Crystal, Symmetry, System, Theory, Result
rhombohedral ordered ScIn₀.₅Ga₀.₅O₃, "R3, #146", -1.5% uniaxial strain along [11-20], GGA-PBE, lattice constant a 5.335 Å; lattice constant c 14.44 Å; density 5.240 g/cm³; mean distance to the nearest neighbour 2.030 Å; shortest distance from In to its first shell of neighbours 2.138 Å; longest distance from In to its first shell of neighbours 2.310 Å
magnesium oxide, -, two-dimensional structure, GGA-PBEsol, ionization potential 5.01 eV